First-principles data

Within GW (G₀W₀@HSE06), rhombohedral AuBiS2 (#166) (-0.75% biaxial strain in the (0001) plane) is found to have a calculated band gap of 1.5 eV.
Within PBEsol, rhombohedral Cd2Be2S3Se (#160) (-1.5% uniaxial strain along [1-100], other dimensions held) is found to have a calculated band gap of 1.5 eV.
Within BLYP, cubic Pt2Al (#225) (on the lattice of Au2Al) is found to have a calculated band gap of 0.0 eV.
tetragonal Sr2Li2CoO2S2 (#139) (+1.5% uniaxial strain along [001]) was studied in LDA, where its calculated band gap equals 0.0 eV.
Within HSE06, trigonal B6P2AsSb3 (#156) (-0.8% biaxial strain in the (10-10) plane) is found to have a calculated band gap of 0.5 eV.
Within GW (G₀W₀@r2SCAN), Sc3In3AlN7 (R3m) is found to have a calculated band gap of 2.2 eV.
rhombohedral CaAgSeCl (#166) (-1.5% biaxial strain in the (0001) plane) was studied in HSE06+D3, where its calculated band gap equals 2.6 eV.
Within r2SCAN+D3(BJ), monoclinic NaLiHg2I6 (#8) is found to have a calculated band gap of 1.8 eV.